First-principles data

Formula; Space group; Functional; Result
Ra₃CoO₅; I4/mcm; r2SCAN+SOC; "orbital magnetic moment of cobalt with spins along c 0.049 Bohr magnetons; orbital contribution to the Co magnetic moment with spins oriented along the a axis 0.038 Bohr magnetons"
MgCoP; Pnma; r2SCAN+SOC; "orbital contribution to the Co magnetic moment with spins oriented along the a axis 0.022 Bohr magnetons; Co orbital moment for magnetization along the b axis 0.020 Bohr magnetons"
Hf₃NbFe₂; P4/mmm; r2SCAN+SOC; "orbital magnetic moment of niobium with spins along c -0.011 Bohr magnetons; orbital moment μ_L of Nb with magnetisation parallel to [110] -0.013 Bohr magnetons; orbital moment μ_L of Fe with magnetisation parallel to [110] 0.017 Bohr magnetons"
HfMnSb; Pnma; r2SCAN+SOC; "Mn orbital moment for magnetization along the b axis 0.056 Bohr magnetons; orbital magnetic moment of hafnium with spins along c -0.015 Bohr magnetons; orbital magnetic moment of manganese with spins along c 0.056 Bohr magnetons"
Mn2Pt9Bi; P4/mmm; r2SCAN+SOC; "orbital magnetic moment of manganese with spins along c 0.020 Bohr magnetons; orbital magnetic moment of bismuth with spins along c -0.006 Bohr magnetons; orbital moment μ_L of Mn with magnetisation parallel to [110] 0.022 Bohr magnetons; orbital moment μ_L of Bi with magnetisation parallel to [110] 0.003 Bohr magnetons"
MnRhZn4; Immm; r2SCAN+SOC; "orbital contribution to the Mn magnetic moment with spins oriented along the a axis 0.016 Bohr magnetons; Mn orbital moment for magnetization along [0 0.12 1] 0.020 Bohr magnetons"
GeVSe₃; P-1; r2SCAN+SOC; "V orbital moment for magnetization along [1 −0.97 −0.05] -0.025 Bohr magnetons; V orbital moment for magnetization along [1 0.99 0.06] -0.028 Bohr magnetons"
CrPdPt₄; Pmmm; r2SCAN+SOC; "orbital contribution to the Cr magnetic moment with spins oriented along the a axis 0.122 Bohr magnetons; Cr orbital moment for magnetization along the b axis 0.073 Bohr magnetons"
CrCo2Pt3; Cmmm; r2SCAN+SOC; orbital magnetic moment of chromium with spins along c 0.018 Bohr magnetons
CrRu5; Amm2; r2SCAN+SOC; "Cr orbital moment for magnetization along [0 0.20 1] 0.008 Bohr magnetons; Cr orbital moment for magnetization along [0 1 −0.01] 0.011 Bohr magnetons"
YFe2Al; Pmma; r2SCAN+SOC; "orbital magnetic moment of aluminum with spins along c -0.001 Bohr magnetons; orbital contribution to the Y magnetic moment with spins oriented along the a axis -0.004 Bohr magnetons; orbital contribution to the Al magnetic moment with spins oriented along the a axis -0.003 Bohr magnetons"
ScMnP; P-62m; r2SCAN+SOC; "orbital magnetic moment of manganese with spins along c 0.013 Bohr magnetons; orbital contribution to the Sc magnetic moment with spins oriented along the a axis -0.005 Bohr magnetons; orbital contribution to the Mn magnetic moment with spins oriented along the a axis 0.012 Bohr magnetons"
Rb₂TcBr₆; Fm-3m; r2SCAN+SOC; "orbital magnetic moment of technetium with spins along c 0.030 Bohr magnetons; orbital contribution to the Tc magnetic moment with spins oriented along the a axis 0.030 Bohr magnetons"
Hf3Co8Ni; R3m; r2SCAN+SOC; "orbital magnetic moment of nickel with spins along c 0.029 Bohr magnetons; orbital contribution to the Ni magnetic moment with spins oriented along the a axis 0.037 Bohr magnetons"
Sc₂Co₃Ni; P6₃/mmc; r2SCAN+SOC; "orbital magnetic moment of scandium with spins along c -0.007 Bohr magnetons; orbital contribution to the Sc magnetic moment with spins oriented along the a axis -0.013 Bohr magnetons"
CuMnTe₂; P-4m2; r2SCAN+SOC; "orbital magnetic moment of manganese with spins along c 0.040 Bohr magnetons; orbital magnetic moment of tellurium with spins along c 0.033 Bohr magnetons; orbital moment μ_L of Mn with magnetisation parallel to [110] 0.039 Bohr magnetons; orbital moment μ_L of Te with magnetisation parallel to [110] 0.032 Bohr magnetons"